crystal & symmetry & system & functional & remark & surface energy [J/m2] \\
\hline
Nb$_4$AlB(101) slab & P4/mcc, no. 124 & 3.9 Å thick layer & hybrid DFT (HSE06) & doubtful: it includes the strain energy of another functional's geometry & 2.6 \\
ScIn$_4$N$_5$(100) slab & I4/m, no. 87 & 14.6 Å thick layer & DFT (r2SCAN) & - & 1.3 \\
VNiGa(11$\bar{2}$0) slab & P$\bar{6}$m2, no. 187 & 10.1 Å thick layer & MACE-MPA-0 (machine-learned potential) & - & 1.8 \\
Pd$_3$Ag(0001) slab & P6$_3$/mmc, no. 194 & 6.9 Å thick layer & MACE-MPA-0 (machine-learned potential) & - & 1.1 \\